Computed values

crystal; space group; method; remark; result
K3PuO4(OH)2·2H2O; P21/c, no. 14; r2SCAN+U; -; "opposite-spin valence band edge below the VBM 0.15 eV; fully spin-polarised energy range at the bottom of the conduction band 0.10 eV"
Ca3Ag9Al2; Immm, no. 71; r2SCAN; -; "average Bader volume of Ca 14.8 Å^3; average Bader volume of Ag 24.4 Å^3; average Bader volume of Al 15.3 Å^3"
C2H7FeO8P; P21/c; r2SCAN+U+rVV10; -; "H–O nearest-neighbor distance 0.98 angstrom; H–C nearest-neighbor distance 1.09 angstrom; C–O nearest-neighbor distance 1.25 angstrom; P–O nearest-neighbor distance 1.49 angstrom; Fe–O nearest-neighbor distance 2.07 angstrom"
LaPd4Cu; P-6m2, no. 187; r2SCAN; metallic, and in good metals electrons carry most of the heat; "Pugh ratio (K/G) 3.00; longitudinal sound velocity 4.48 km/s; transverse sound velocity 2.15 km/s; average sound speed v_avg 2.42 km/s; Debye temperature θD 275 K; minimum phonon thermal conductivity 0.71 W/m·K"